DFT results

According to PET-OMat-S (machine-learned potential), NbNi5 [C2/m] (remark: without LO-TO splitting) has a highest zone-center phonon frequency of 262 cm-1. According to PBEsol+DMFT, Pd₃Co [Cmmm] has a largest lasting moment of a d shell in the paramagnet of 1.914 μB and a largest instantaneous moment of a d shell of 2.000 μB. At the DFT-PBEsol level, Au4Cu3In [I4/mmm] (+1.6% uniaxial strain along [100]) shows a volume of 15.4 Å³/atom. At the DFT-PBEsol level, Bi₂Pb₅OSe [P4/mmm] shows an elastic constant C33 of 106.5 GPa, an elastic constant C44 of 8.51 GPa, a Poisson's ratio (Hill average) of 0.348, a longitudinal speed of sound in a polycrystal of 2.765 km/s, a transverse speed of sound in a polycrystal of 1.334 km/s and an elastic Debye temperature of 145.2 K.